Simulation summary

According to RPBE//r2SCAN+rVV10, the reaction Ti(tfac)* + Htfac(g) → Ti(tfac)2* + H* (on O) (tfac = trifluoroacetylacetonate) at a top Ti atom (originally bonded to 5 O) on bare anatase TiO2(101) (1.55 nm² cell) (remark: not checked against measurements; a state may be metastable; the last uptake includes an O atom's return to its site) has a reaction energy of the ligand's uptake of 0.08 eV.
At the r2SCAN level, a metal with a share of the trapped electrons at an O vacancy (charge 0) in a-In-Ga-O (cation ratio In:Ga = 1:1) (remark: such values missed their lab check; a learned potential made the glass; some sites may ionize in a larger cell; some sites aren't minima in HSE06; some sites include a lasting rearrangement of the glass) shows a size of the quadrupole coupling C_Q of ⁷¹Ga (mean over 30 sites where that is Ga) of 18.5 MHz, a size of the quadrupole coupling C_Q of ⁷¹Ga (lowest of 30 sites where that is Ga) of 9.3 MHz, a size of the quadrupole coupling C_Q of ⁷¹Ga (highest of 30 sites where that is Ga) of 38.7 MHz, a scatter (1σ) of the size of the quadrupole coupling C_Q of ⁷¹Ga (over 30 sites where that is Ga) of 5.6 MHz, a size of the quadrupole coupling C_Q of ⁷¹Ga (mean over the 24 sites where it's bonded to 3 O) of 19.1 MHz and a size of the quadrupole coupling C_Q of ⁷¹Ga (mean over the 6 sites where it's bonded to 4 O) of 16.0 MHz.